Simulation summary

formula	case	functional	result
bare WC(0001), ending in W	recoil ejection of W from the surface, kick along the outward normal to the W atom, which has 3 W-C bonds to the surface and is outermost, 0.88 nm² cell at 0 K, one trajectory after a recoil of 13.21 eV	r2SCAN molecular dynamics	kinetic energy of W along the surface normal at t = 15.29 fs 10.61 eV; kinetic energy of W along the surface normal at t = 30.88 fs 7.52 eV; kinetic energy of W along the surface normal at t = 49.08 fs 5.92 eV; kinetic energy of W along the surface normal at t = 72.47 fs 4.32 eV; kinetic energy of W along the surface normal at t = 98.46 fs 2.86 eV; kinetic energy of W along the surface normal at t = 129.66 fs 1.69 eV
initially bare W(110), then modified (added F: 4.7 per nm²)	recoil ejection of W from the surface, kick along the outward normal to the W atom, which has 10 W-W and 1 W-F bonds to the surface and lies 1.59 Å below the highest atom, 0.85 nm² cell at 0 K, one trajectory after a recoil of 11.67 eV	r2SCAN molecular dynamics	kinetic energy of W along the surface normal at t = 157.01 fs 1.62 eV; kinetic energy of W along the surface normal at t = 199.51 fs 1.18 eV; kinetic energy of W along the surface normal at t = 245.27 fs 0.97 eV